{"formula": "W₅MoN₆", "sg": "P3m1", "xc": "r2SCAN meta-GGA", "average volume per atom [Å3/atom]": 12}
{"formula": "InLiO", "sg": "Pmmm", "case": "at 2.5 GPa", "xc": "r2SCAN meta-GGA", "average volume per atom [Å3/atom]": 13}
{"formula": "RbIn2TiCl6", "sg": "R3", "case": "+1.5% biaxial strain in the (0001) plane", "xc": "r2SCAN meta-GGA", "electronic density of states near the Fermi level (within about 0.2 eV) [states/eV per atom]": 0.499, "spin polarisation near the Fermi level [%]": 100, "largest local magnetic moment (spin contribution) [Bohr magnetons]": 0.815}
{"formula": "CrAu₃", "sg": "Pm-3m", "xc": "DFT-LDA", "heat of formation [eV/atom]": 0.2}
{"formula": "ZrPt₂Ni", "sg": "I4/mmm", "xc": "DFT (PBEsol)", "D_calc [g/cc]": 14.89, "average nearest-neighbor distance ⟨dNN⟩ [Å]": 2.756, "cell parameter a [Å]": 3.898, "c [Å]": 7.928, "average distance from the Zr site to its 12 nearest neighbors [Å]": 2.772}
{"formula": "PbSnSe₂", "sg": "P2₁/m", "case": "using the PbSnS₂ cell parameters", "xc": "rev-vdW-DF2", "remark": "doubtful: the gap is so narrow that the bands may be crossed or inverted", "calculated energy band gap [eV]": 0.0}
{"formula": "CF5NS2", "sg": "P-1", "case": "+2% biaxial strain in the (100) plane", "xc": "r2SCAN+D3(BJ)", "remark": "doubtful", "directional harmonic mean hole mass ⟨1/mh*⟩⁻¹ [m_0]": 5.717}
{"formula": "K₂TlPO₄", "sg": "Imm2", "case": "-0.75% equibiaxial strain in (001)", "xc": "DFT (PBEsol)", "remark": "doubtful", "me* [m_0]": 1.07}